Simulation summary

## the gas-phase dissociation CH2FCF2 → CH2=CF2 + F, parent molecule: 1,1,2-trifluoroethyl radical
CCSD(T)//ωB97X-D3(BJ) results
remark: not checked against measurements
BDE(0 K): 1.91 eV

## the gas-phase dissociation Ta(NtBu)(NEtMe)3 → Ta(NtBu)(NEtMe)2 + NEtMe
r2SCAN-D4//ωB97X-D3(BJ) results
remark: not checked against measurements
BDE(0 K): 3.75 eV

## gas-phase dissociation AlH2(OiPr) → AlH(OiPr) + H
ωB97M-V//ωB97X-D3(BJ) results
remark: not checked against measurements
BDE(0 K): 3.65 eV

## removal of one fluorine atom from an isolated AsO₂F molecule to leave AsO₂
B2GP-PLYP-D3(BJ)//ωB97X-D3(BJ) results
remark: not checked against measurements
BDE(0 K): 3.79 eV